Computed values

1. Ca2PtNiO6 (R-3, no. 148): PBEsol+DMFT max. long-lived d moment (PM state) 0.090 Bohr magnetons, maximum short-time (τ = 0) d-shell moment 1.245 Bohr magnetons
2. B2 CoAl (Pm-3m, no. 221): PBEsol+DMFT max. long-lived d moment (PM state) 0.146 Bohr magnetons, maximum short-time (τ = 0) d-shell moment 1.315 Bohr magnetons, quasiparticle mass enhancement factor m*/mb 1.388
3. TiSe2 (Pa-3): PBEsol+DMFT max. long-lived d moment (PM state) 0.199 Bohr magnetons, maximum short-time (τ = 0) d-shell moment 1.488 Bohr magnetons, quasiparticle mass enhancement factor m*/mb 1.242
4. tetragonal spinel ZnV2O4, +1% biaxial strain in the (100) plane: PBEsol+DMFT max. long-lived d moment (PM state) 1.911 Bohr magnetons, maximum short-time (τ = 0) d-shell moment 2.138 Bohr magnetons
5. SrCrS2 (P4/nmm, no. 129), on the lattice of BaCrS2: PBEsol+DMFT max. long-lived d moment (PM state) 3.756 Bohr magnetons, maximum short-time (τ = 0) d-shell moment 3.901 Bohr magnetons
6. RbNaLiNiO2 (I-4m2, no. 119), on the lattice of KNaLiNiO2: PBEsol+DMFT max. long-lived d moment (PM state) 0.992 Bohr magnetons, maximum short-time (τ = 0) d-shell moment 1.152 Bohr magnetons
7. MnNiTe2O8 (P-3m1, no. 164): PBEsol+DMFT max. long-lived d moment (PM state) 3.013 Bohr magnetons, maximum short-time (τ = 0) d-shell moment 3.223 Bohr magnetons
8. Nd2CuO4 (I4/mmm), at 3 GPa: PBEsol+DMFT max. long-lived d moment (PM state) 0.174 Bohr magnetons, maximum short-time (τ = 0) d-shell moment 0.766 Bohr magnetons, quasiparticle mass enhancement factor m*/mb 1.690